First-principles data

| crystal | space group | system | method | result |
|---|---|---|---|---|
| Nb2V2CN3 | Imm2 | -3% uniaxial strain along [001] | PET-MAD-S 1.6 (machine-learned potential) | strain-induced change in total energy 15.24 meV atom⁻¹; uniaxial normal stress (compression negative) -16.21 GPa |
| PtS | P42/mmc | +1.5% biaxial strain in the (001) plane | r²SCAN | strain-induced change in total energy 4.477 meV atom⁻¹; mean in-plane stress σ∥ (positive = tensile) 2.542 GPa |